Computed values

KLi2CuI4 [I-42m] / r2SCAN+rVV10 / formation energy: -1.1 eV/atom
Y3Au4Ge2 [C2/m, monoclinic] / DFT (r2SCAN) / colour CIELAB (L*): 78 / colour CIELAB (a*): 0.00 / colour CIELAB (b*): 10 / colour CIELAB (C*): 10